Q: What does HSE06 hybrid DFT give for a neutral Zn-site vacancy (next to 1 Pt and 2 Zn) in Y2PtZn3 (No. 25) (24-atom supercell, referenced to the pure elements) (remark: doubtful: it includes the strain energy of another functional's geometry)?
A: The energy of formation is 1.51 eV.

Task: estimate the r2SCAN meta-GGA result for a neutral Al interstitial in CaPtAuAl2 (P4/nmm) (30-atom cell, from the pure elements) (remark: doubtful: a label or description may not fit the structure that was computed).
Answer: energy of formation 1.09 eV

Task: estimate the r²SCAN+D3(BJ) result for neutral antisite Ti on the Sc sublattice (site 2 of 4) in Sc4HfTiO10 (No. 8) (48-atom supercell, referenced to the pure elements).
Answer: energy of formation 2.04 eV

Task: estimate the r²SCAN+D3(BJ) result for a neutral N-site vacancy (next to 4 In) in ordered In0.75Al0.25N (No. 25) (32-atom supercell, referenced to the pure elements).
Answer: energy of formation 1.89 eV

Q: What does HSE06 hybrid DFT give for a neutral O-site vacancy in Sc6O (No. 162) (Sc-rich limit, 28-atom supercell) (remark: doubtful: it includes the strain energy of another functional's geometry)?
A: The energy of formation is -0.06 eV.

Task: estimate the DFT (PBEsol) result for a neutral Ni-site vacancy in La2NiN2 (No. 139) (25-atom supercell, referenced to the pure elements).
Answer: energy of formation 1.58 eV

Q: What does r²SCAN+rVV10 give for a neutral Ni-site vacancy (site 1 of 2) in RhFeNi2O6 (No. 146) (40-atom supercell, referenced to the pure elements) (remark: doubtful: it includes the strain energy of another functional's geometry)?
A: The energy of formation is 3.25 eV.

Task: estimate the revTPSS result for a neutral W-site vacancy in ZrV4W (No. 216) (24-atom supercell, referenced to the pure elements) (remark: doubtful: it includes the strain energy of another functional's geometry).
Answer: energy of formation 4.96 eV

Task: estimate the r2SCAN meta-GGA result for a neutral Te-site vacancy in HfSnS2Te2 (No. 164) (24-atom supercell, referenced to the pure elements) (remark: doubtful: it includes the strain energy of another functional's geometry).
Answer: energy of formation 3.09 eV

Q: What does SCAN give for neutral antisite Al on the As sublattice in Nb4AlC2As (No. 187) (32-atom supercell, referenced to the pure elements) (remark: doubtful: it includes the strain energy of another functional's geometry)?
A: The energy of formation is 1.06 eV.

Task: estimate the PET-MAD-S 1.6 (machine-learned potential) result for a neutral Ga-site vacancy (next to 7 Ga, 2 Ni and 2 Sc) in Sc2CoNiGa10 (No. 123) (28-atom supercell, referenced to the pure elements).
Answer: energy of formation 0.94 eV

Task: estimate the DFT (PBEsol) result for a neutral Si-site vacancy in BaAlSiF (No. 129) (32-atom supercell, referenced to the pure elements) (remark: doubtful).
Answer: energy of formation 1.28 eV

Q: What does r2SCAN meta-GGA give for a neutral Ca-site vacancy (5-fold site) in Ca2CdAs2 (No. 36) (30-atom supercell, referenced to the pure elements) (remark: doubtful)?
A: The energy of formation is 4.54 eV.

Task: estimate the HSE06 hybrid DFT result for a neutral Ga-site vacancy (site 1 of 2) in HgGa2S2Se2 (No. 1) (35-atom supercell, referenced to the pure elements).
Answer: energy of formation 4.80 eV

Task: estimate the r2SCAN meta-GGA result for neutral antisite Ir on the In sublattice in La3IrIn3Sn2 (No. 157) (27-atom supercell, referenced to the pure elements).
Answer: energy of formation 0.96 eV

Task: estimate the TM result for a neutral Pd-on-Sn antisite (site 2 of 2) in Pd12Sn3Bi (P4/mmm) (32-atom cell, from the pure elements) (remark: doubtful: it includes the strain energy of another functional's geometry).
Answer: energy of formation 2.38 eV